DFT results

compound, system, functional, remark, ⁷¹Ga C_Q [MHz]
reduced-density amorphous InGaZnO₄ (ρ = 4.75 g cm⁻³), "Ga atom (bonded to 5 O; 3.60 Å from the defect) at an O vacancy (charge 0; the missing O was bonded to 3 In; nearest metals In at 1.9 Å, In at 2.1 Å, In at 2.4 Å, Ga at 3.3 Å and Ga at 3.6 Å)", LAK on r²SCAN geometries, such values missed their lab check; a learned potential made the glass, 8.4